First-principles data

Within PBEsol+DMFT, a neutral Al-on-Co antisite in CoNi2AgAl4 (P4/mmm) (supercell of 32 atoms) is found to have a maximum long-time d-shell magnetic moment in the paramagnetic phase of 0.312 μ_B and a largest instantaneous d-electron local moment of 1.313 μ_B. MgCo2P2 (Fmmm) was studied in PBEsol+DMFT, where its maximum long-time d-shell magnetic moment in the paramagnetic phase equals 0.154 μ_B, its largest instantaneous d-electron local moment equals 1.336 μ_B and its mass enhancement m*/m equals 1.311. Within PBEsol+DMFT, a substitutional Sn impurity at the Fe site in FeCo2Ga (Fm-3m) (sublattice concentration 1/8) is found to have a maximum long-time d-shell magnetic moment in the paramagnetic phase of 2.613 μ_B and a largest instantaneous d-electron local moment of 2.811 μ_B. Fe3RuZn12 (Amm2) was studied in PBEsol+DMFT (remark: not the ground state), where its maximum long-time d-shell magnetic moment in the paramagnetic phase equals 1.719 μ_B and its largest instantaneous d-electron local moment equals 2.086 μ_B.